Simulation summary

r²SCAN on HSE06 geometries run on AlN (aluminum nitride), strontium substitutional on aluminum (Sr_Al), charge +2, spin 3/2, about Cs symmetry, nucleus: N with 4 Al at 1.85 to 1.91 Å, 2.78 Å from the atom with the most spin, mean of 2 alike (remark: the ground state is unsure; in a test radical the isotropic part was over 25% off the all-electron value) finished: ¹⁴N isotropic hyperfine coupling constant = 1.76 MHz, axial part b of the ¹⁴N hyperfine interaction (A∥ = a_iso + 2b) = 1.23 MHz